Simulation summary

1. MnHg2Te3 (P3m1): r2SCAN meta-GGA mean atomic spin moment of manganese including its induced spin density 4.91 μ_B
2. RbNaMnCl4 (P21/m): r2SCAN+U+rVV10 mean atomic spin moment of manganese including its induced spin density 5 μ_B
3. Zn2FeV (I4/mmm): r2SCAN meta-GGA mean atomic spin moment of vanadium including its induced spin density 1.48 μ_B, mean atomic spin moment of iron including its induced spin density 2.42 μ_B
4. PtCuBi2O6 (P21/c): r2SCAN+U mean atomic spin moment of copper including its induced spin density 1 μ_B
5. TiCrPdO6 (P42nm): r2SCAN meta-GGA mean atomic spin moment of chromium including its induced spin density 2 μ_B
6. GaCu2LaCa2O7 (Ima2): r2SCAN meta-GGA mean atomic spin moment of copper including its induced spin density 0.64 μ_B
7. InAgF5 (Immm): r2SCAN meta-GGA mean atomic spin moment of silver including its induced spin density 1 μ_B
8. Ba2OsO6H (Cm): r2SCAN meta-GGA mean atomic spin moment of osmium including its induced spin density 1 μ_B
9. cobalt metagermanate (CoGeO3) (R-3): r2SCAN+U mean atomic spin moment of cobalt including its induced spin density 3 μ_B
10. MnCeSr2O6 (P21/c): r2SCAN+U mean atomic spin moment of manganese including its induced spin density 3 μ_B
11. barium monoferrite (Fe2BaS4): r2SCAN meta-GGA mean atomic spin moment of iron including its induced spin density 3.94 μ_B
12. IrGdBr6 (C2): r2SCAN+rVV10 mean atomic spin moment of gadolinium including its induced spin density 7 μ_B
13. CuAcIO6 (C2): r2SCAN meta-GGA mean atomic spin moment of copper including its induced spin density 1 μ_B
14. Sr2NiO3F (I4mm): r2SCAN meta-GGA mean atomic spin moment of nickel including its induced spin density 1 μ_B
15. RhCoSb2 (Pnnm): r2SCAN meta-GGA mean atomic spin moment of cobalt including its induced spin density 0.70 μ_B
16. NaCo2InF8 (Cmmm): r2SCAN+U mean atomic spin moment of cobalt including its induced spin density 3 μ_B
17. PdSbO4 (P2/c): r2SCAN meta-GGA mean atomic spin moment of palladium including its induced spin density 1 μ_B
18. SrAgC2O6 (C2/c): r2SCAN meta-GGA mean atomic spin moment of silver including its induced spin density 0.90 μ_B
19. Ni3CaBa2F12 (R-3m): r2SCAN+U mean atomic spin moment of nickel including its induced spin density 2 μ_B
20. Li2MnFe(BO3)2 (Cc): r2SCAN+U mean atomic spin moment of manganese including its induced spin density 5 μ_B, mean atomic spin moment of iron including its induced spin density 4 μ_B
21. RhNiAg2F8 (P2/m): r2SCAN meta-GGA mean atomic spin moment of nickel including its induced spin density 1 μ_B
22. RhPdPt2 (R-3m): r2SCAN meta-GGA mean atomic spin moment of rhodium including its induced spin density 1.1 μ_B, mean atomic spin moment of palladium including its induced spin density 0.33 μ_B, mean atomic spin moment of platinum including its induced spin density 0.40 μ_B
23. inverse spinel cobalt gallate (Imma): r2SCAN+U mean atomic spin moment of cobalt including its induced spin density 3 μ_B
24. NiLa2GeO6 (C2/m): r2SCAN+U mean atomic spin moment of nickel including its induced spin density 2 μ_B